Hf1 S3 Sn1 Te1 in P3m1
functional: HSE06+D3(BJ)
remark: doubtful
density of states within about 0.4 eV of the Fermi level: 0.164 states/eV per atom

Br1 Cl3 O2 Os2 in C2
functional: TM
remark: doubtful: it includes the strain energy of another functional's geometry
formation energy: -0.65 eV per atom

In4Ga3AlSe8 in P-42m, neutral Se vacancy (next to 2 Ga), 32-atom cell
functional: DFT (PBEsol)
density of states within about 0.4 eV of the Fermi level: 0.144 states/eV per atom

Ag2 Cl3 Rb1(010) surface in Immm, film 8.2 angstroms in thickness
functional: HSEsol
electron affinity: 3.08 eV

Ga1 Ni2 O4 in I41/amd, substitutional Ge impurity at the Ga site (Ge(Ga)), 1/4 substitution
functional: DFT (r2SCAN)
lattice constant a: 5.799 Å
lattice constant c: 8.198 Å
mean distance from the doped site to its 4 nearest neighbours: 1.781 Å
change in volume per atom: 0.342 %

Ag1 In1 Sn1 in F-43m, substitutional Ga impurity at the In site (Ga(In)), 1/8 substitution
functional: DFT (r2SCAN)
substitution energy: 0.31 eV

Lu1 O12 Sb5 Te1 in P1
functional: r2SCAN+D3(BJ)
mean electron effective mass: 1.40 electron masses

Ag3 Mn3 Se8 V1 in R-3m, neutral vanadium self-interstitial, 30-atom supercell, elemental reference states
functional: DFT (r2SCAN)
formation energy: -1.42 eV

Li2O (lithium oxide) in P42/mnm, (110) facet, film 12.1 angstroms in thickness
functional: DFT (PBEsol)
electron affinity: 1.02 eV

NaScAs2O7 in C2, neutral As vacancy, 33-atom cell
functional: DFT (r2SCAN)
net spin moment of the cell: 1 μB
largest spin moment on one atom: 0.380 μB

Ir4 Nb5 Pd1(110) surface in P4/mmm, film 6.0 angstroms in thickness
functional: DFT (PBEsol)
surface energy: 2.81 J/m²

Br2 I1 K1 in R-3m, substitutional Te impurity at the Br site (Te(Br)), 1/14 substitution
functional: DFT-LDA
net spin moment of the cell: 1 μB
largest spin moment on one atom: 0.599 μB

Hf4 S3 Se4 Te1 in P3m1
functional: r2SCAN+D3(BJ)
density of states within about 0.4 eV of the Fermi level: 0.180 states/eV per atom

Ga6 S1 Se5 in P3m1, neutral Ga vacancy (V(Ga)) (site 6 of 6), 36-atom supercell
functional: DFT-LDA
remark: doubtful
net spin moment of the cell: 0.001 μB
largest spin moment on one atom: 0.000 μB

NiCu in Pnma, (100) surface, 10.5 Å film
functional: hybrid DFT (HSE06)
density of states within about 0.2 eV of the Fermi level: 0.198 states/eV per atom
largest spin moment on one atom: 0.997 μB

InGaAl2P2Sb2 in Cm
functional: DFT (r2SCAN)
hole mass (harmonic mean over directions): 0.241 m_e
highest zone-centre vibration of the computed cell: 373.7 cm⁻¹
energy of mixing from GaAlPSb and InAlPSb in the Cm structure: 25.69 meV/atom